Cu1 P2 Zr1 (P4/nmm), (100) facet, 5.3 Å film / DFT (PBEsol) / electronic density of states near the Fermi level (within about 0.2 eV): 0.523 states/eV per atom
Sc5GeS4 (I4/m), (001) surface, 10.4 Å film / r2SCAN+D3(BJ)-ATM / work function φ: 3.07 eV
Co6 W7 (R-3m), (10-11) facet, 8.1 Å film / r2SCAN meta-GGA / work function φ: 4.63 eV
RuTlF6 (R-3m), (11-20) surface, 7.7 Å film / r2SCAN meta-GGA / specific surface energy: 0.10 J m⁻²
Ga2 Ge1 Sr2 (C2/m) / DFT (PBEsol) / bulk modulus K: 42 GPa
Ag5 Mg1 Sc4 (P4/mmm), (101) facet, 9.8 Å film / DFT-LDA / electronic density of states near the Fermi level (within about 0.2 eV): 1.079 states/eV per atom
MgScNiCu (F-43m), (110) surface, 8.8 Å film / r2SCAN+rVV10 / specific surface energy: 1.51 J m⁻²
perovskite-type cadmium metagermanate, (100) facet, 10.6 Å film / DFT-LDA / VBM depth below vacuum: 6.24 eV
Cd1 Mg6 O8 Zn1 (C2/m), neutral F at an interstitial site, 32-atom cell / HSE06 hybrid DFT / maximum host-atom displacement: 1.460 Å
RbKMgH4 (I4mm), neutral K-on-Rb antisite, 63-atom cell, from the pure elements / PET-OMat-S+D3(BJ) (machine-learned potential) / ΔEf: -0.10 eV
tantalum(V) oxide (Cmmm), Re on the Ta site, 1 in 8 / r2SCAN meta-GGA / net magnetic moment of the simulation cell (spin only): 2 Bohr magnetons
Al1 Ga1 Mn1 Ni5 (Fmm2) / DFT (PBEsol) / magnetic moment per atom: 0.50 μ_B/atom
Mg2 Pt3 Sc2 (R-3m) / DFT (PBEsol) / bulk modulus K: 109 GPa
GaNbO4 (Pnc2), (010) surface, 7.0 Å film / HSE06 hybrid DFT / E_vac − E_CBM: 5.23 eV
Cs2MgI4 (I4/mmm) / DFT (PBEsol) (remark: without LO-TO splitting) / top zone-centre optical mode: 190 1/cm
Al3 N4 Ti1 (I4/mmm), neutral Al vacancy defect (site 1 of 2), 40-atom cell, from the pure elements / DFT (PBEsol) / ΔEf: 1.15 eV
Al1 C2 Mn4 Sn1 (P-6m2), (11-20) facet, 7.3 Å film / DFT-LDA (remark: not the ground state) / calculated bandgap energy: 0.00 eV
delafossite CuInO2 (R-3m), Pt substituting for In, 1 in 7 / PET-OMat-S (machine-learned potential) / substitutional energy: 3.48 eV
PdCu5Zn6 (Cmmm), (010) surface, 5.7 Å film / r2SCAN meta-GGA / mean nearest-neighbour distance: 2.539 Å / distance between the top and bottom atomic planes of the slab: 4.012 Å / min. internuclear distance: 2.486 Å
Ge1 Pt2 Sr1 Zn1, slab model of the (100) surface, about 9 Å thick (on the ordered crystal's own axes), with Ni for the outermost Pt / HSE12s / work function φ: 3.39 eV
As3 B1 Ga3 N1 (Cm), (010) facet, 7.3 Å film / r2SCAN meta-GGA / VBM depth below vacuum: 5.23 eV
Cs2PbCl6 (P-3m1), (10-10) surface, 12.6 Å film / DFT (PBEsol) / calculated bandgap energy: 1.47 eV
magnesium boron nitride (P4/mmm), Be on the B site, 1 in 8 / HSE06 hybrid DFT / calculated largest energy gap near the Fermi level: 1.345 eV / calculated E_gap (HOMO-LUMO): 0.000 eV / net magnetic moment of the simulation cell (spin only): 1 Bohr magnetons / largest on-site spin moment: 0.130 Bohr magnetons
SrMg2N2 (P4mm), Cu substituting for Mg, 12.5% Cu / r2SCAN meta-GGA / net magnetic moment of the simulation cell (spin only): 1 Bohr magnetons / largest on-site spin moment: 0.299 Bohr magnetons